Simulation summary

Within DFT (r2SCAN), Sr12GdBi10Cu12ScS36 (No. 6) is found to have a calculated energy band gap of 1.68 eV.

NaTa12Nb4W5TeSe (No. 38) was studied in DFT (r2SCAN), where its calculated energy band gap equals 0.00 eV.

Within DFT (r2SCAN), Sc3Ti6C8 (No. 162) is found to have a calculated energy band gap of 0.00 eV.

BiIn2O2F5 (No. 62) was studied in hybrid DFT (HSE06), where its calculated energy band gap equals 3.51 eV.